| crystal | symmetry | functional | result |
|---|---|---|---|
| tetragonal Ca4La2Bi3O2 | I4/mmm | r2SCAN+rVV10 | V_zz(Ca) -2.68 ×10²¹ V/m²; η_Q(Ca) 0.44; magnitude of C_Q(Ca) 2.65 MHz; highest Ca NQR frequency 0.556 MHz; V_zz(La) -11.6 ×10²¹ V/m²; η_Q(La) 0.00 |
| trigonal Ra3ZnNb2O9 | P-3m1 | r2SCAN | V_zz(Zn) -0.39 ×10²¹ V/m²; η_Q(Zn) 0.00; magnitude of C_Q(Zn) 1.15 MHz; highest Zn NQR frequency 0.346 MHz; V_zz(Nb) 0.86 ×10²¹ V/m²; η_Q(Nb) 0.00 |
| Y2Cu2In | P4/mbm | r2SCAN | V_zz(Y) 3.29 ×10²¹ V/m²; η_Q(Y) 0.84; V_zz(Cu) 4.29 ×10²¹ V/m²; η_Q(Cu) 0.71; magnitude of C_Q(Cu) 22.8 MHz; highest Cu NQR frequency 12.3 MHz |
| orthorhombic TiPd2Cu | Pmmn | r2SCAN | V_zz(Ti) 2.14 ×10²¹ V/m²; η_Q(Ti) 0.20; magnitude of C_Q(Ti) 12.8 MHz; highest Ti NQR frequency 2.73 MHz; V_zz(Pd) -2.95 ×10²¹ V/m²; η_Q(Pd) 0.49 |
| monoclinic Tl2UI4Br2 | C2/m | r2SCAN+U | V_zz(Br) 6.19 ×10²¹ V/m²; η_Q(Br) 0.19; magnitude of C_Q(Br) 46.2 MHz; highest Br NQR frequency 23.2 MHz |
| TiNbZn2 | P4/mmm | r2SCAN | V_zz(Ti) 4.47 ×10²¹ V/m²; η_Q(Ti) 0.06; magnitude of C_Q(Ti) 26.7 MHz; highest Ti NQR frequency 5.71 MHz; V_zz(Nb) 4.12 ×10²¹ V/m²; η_Q(Nb) 0.16 |
| BaSr2MgSi2O8 | P-3m1 | r2SCAN | V_zz(Si) -2.68 ×10²¹ V/m²; η_Q(Si) 0.00 |
| tetragonal Y2Sc2Sn2N | I4/mmm | r2SCAN | V_zz(Sn) -0.34 ×10²¹ V/m²; η_Q(Sn) 0.00; V_zz(N) 2.13 ×10²¹ V/m²; η_Q(N) 0.00; magnitude of C_Q(N) 1.05 MHz; highest N NQR frequency 0.789 MHz |
| cubic ZrSi64 | P-43m | r2SCAN | V_zz(Zr) 0.00 ×10²¹ V/m² |
| tetragonal Mg2CuAg | P4/mmm | r2SCAN | V_zz(Mg) -0.04 ×10²¹ V/m²; V_zz(Cu) -0.07 ×10²¹ V/m²; η_Q(Cu) 0.00; magnitude of C_Q(Cu) 0.381 MHz; highest Cu NQR frequency 0.190 MHz; V_zz(Ag) 0.42 ×10²¹ V/m² |
| LiLuCl4 | P2/c | r2SCAN+rVV10 | V_zz(Li) -0.042 ×10²¹ V/m²; η_Q(Li) 0.31; magnitude of C_Q(Li) 0.040 MHz; highest Li NQR frequency 0.021 MHz; V_zz(Lu) -4.18 ×10²¹ V/m²; η_Q(Lu) 0.48 |
| tetragonal LaRu2Al2B | P4/mmm | r2SCAN | V_zz(La) -15.0 ×10²¹ V/m²; η_Q(La) 0.00; magnitude of C_Q(La) 74.6 MHz; highest La NQR frequency 16.0 MHz; V_zz(Ru) -5.60 ×10²¹ V/m²; η_Q(Ru) 0.62 |